DFT results

crystal, space group, theory, crystal density [g/cm³], decomposition energy ΔEd (compound minus competing phases) [meV atom⁻¹], total density of states (TDOS) at EF [per eV per atom], experimental value
Co1 Li1 O2, Cccm, r2SCAN+U, 5.00, 79, 0.06, "Co1 Li1 O2 (α-NaFeO2 type, R-3m): density = 5.1 g/cm³ (theoretical (X-ray) density)"